First-principles data

compound & case & method & remark & result \\
\hline
unsupported (001) nanosheet comprising 3 cationic layers of orthorhombic Pca21-ZrO$_2$ & polarization along c, 1 OH⁻ adsorbed on the positive surface and 1 H⁺ on the negative surface per 27 Å² cell & r2SCAN+rVV10 & not checked against measurements; rough, as the bare film leaves this phase & E$_{ads}$ per charge pair put on the faces of the bare film by taking up H$_2$O (negative if favourable) -0.945 eV \\
unsupported (111) nanosheet comprising 5 cationic layers of orthorhombic Pca21-Hf$_{0.5}$Zr$_{0.5}$O$_2$ & polar axis c, Hf and Zr in alternate planes, at -3% biaxial strain, with 1 × (OH⁻ added on the positive face and H⁺ added on the negative face) per 43 Å² cell & one-shot HSE06 on r2SCAN+rVV10 orbitals and geometries & not checked against measurements; rough, as the bare film leaves this phase & E$_{ads}$ per charge pair put on the faces of the bare film by taking up H$_2$O (negative if favourable) -1.457 eV \\
a free-standing (111) film of 5 cation layers cut from rhombohedral (R3) HfO2 & indexed on a 5.1 × 5.1 × 5.1 Å cell, with 2 H2O taken up on each face per 44 Å² cell, faces named by its polarization as cut & r2SCAN on r2SCAN+rVV10 geometries & the same calculation in r2SCAN+rVV10 missed its lab check; the film left that phase as it relaxed, and what it became depends on the search; rough, as the bare film leaves this phase & adsorption energy per H$_2$O relative to the bare film (negative if favorable) -1.410 eV \\